r²SCAN+rVV10 predicts that monoclinic IrCo₃Te₈ [#12] has a mean spacing of neighbouring layers of 5.507 Å.
r²SCAN+D3(BJ) gives monoclinic ordered Sb₂S₁.₅Te₁.₅ [#10] a mean spacing of neighbouring layers of 10.10 Å.
r²SCAN+D3(BJ) predicts that monoclinic ordered Ga₂S₁.₅Te₁.₅ [#8] has a mean spacing of neighbouring layers of 9.854 Å.
r²SCAN+D3(BJ) gives monoclinic ordered PtS₁.₂₅Te₀.₇₅ [#6] a mean spacing of neighbouring layers of 10.39 Å.
r²SCAN+D3(BJ) gives monoclinic TaSn₂S₂Se₄ [#12] a mean spacing of neighbouring layers of 6.041 Å.
HSE06+D3 predicts that ScBi2SbSe6 [Cm] has a mean spacing of neighbouring layers of 9.773 Å.
r²SCAN+D3(BJ) predicts that monoclinic ordered W₀.₇₅Mo₀.₂₅S₂ [#6] has a mean spacing of neighbouring layers of 6.172 Å.
HSE06+D3 predicts that monoclinic Mg₂NiBr₆ [#12] has a mean spacing of neighbouring layers of 6.425 Å.
r²SCAN+D3(BJ) predicts that monoclinic ordered Hf₀.₆Ti₀.₄S₀.₄Se₁.₆ [#12] has a mean spacing of neighbouring layers of 6.102 Å.
r²SCAN+D3(BJ) gives HfTiV2Se8 [C2/m] a mean spacing of neighbouring layers of 6.093 Å.
rVV10 gives γ-palladium chloride [#14] a mean spacing of neighbouring layers of 5.190 Å.
r²SCAN+D3(BJ) predicts that monoclinic ordered MoSSe₀.₅Te₀.₅ [#6] has a mean spacing of neighbouring layers of 6.585 Å.
r²SCAN+D3(BJ) predicts that PdSnSe3 [P21/m] has a mean spacing of neighbouring layers of 9.142 Å.
HSE06+D3 predicts that monoclinic Mo₃S₃SeTe₂ [#8] has a mean spacing of neighbouring layers of 6.684 Å.
r²SCAN+D3(BJ) gives monoclinic IrNiSe₄ [#12] a mean spacing of neighbouring layers of 5.012 Å.
r²SCAN+D3(BJ) gives monoclinic Sb₂S₃ (antimony sulfide) [#11] a mean spacing of neighbouring layers of 5.540 Å.